Calculated properties

According to r²SCAN, the RhFe2Cr(100) surface [I4/mmm] (t_film = 7.2 Å) (remark: doubtful) has a magnetization M of 1.82 μ_B/atom. At the r²SCAN level, the AuSrAs(11-20) surface [P-6m2] (t_film = 11.0 Å) shows a surface energy σ of 0.81 J/m². According to GGA-PBEsol, Sn2In3Ni5 [Cmcm] has a lowest Γ-point phonon frequency excluding acoustic modes (imaginary reported as negative) of 51.16 1/cm. At the MS-PBEl level, Pd8Zn2Se [P4/mmm] shows an electronic density of states near the Fermi level (within about 0.4 eV) of 0.662 states/eV per atom. At the TM level, the In5Sr(11-20) surface [P6/mmm] (t_film = 10.3 Å) (remark: doubtful: it includes the strain energy of another functional's geometry) shows a surface energy σ of 0.69 J/m². At the HSE level, BiY3C6N12 [R3] shows an energy relative to the composition-weighted average of Y2C3N6 and Bi2C3N6 in their R-3c forms of -0.303 meV per atom. At the GGA-PBEsol level, the SnPb4S5(100) surface [I4/m] (t_film = 13.9 Å) shows a CBM depth below vacuum of 4.06 eV. According to r2SCAN+D4, the Al4GaAs5(100) surface [I-4m2] (t_film = 8.0 Å) has a valence band maximum below the vacuum level of 5.55 eV.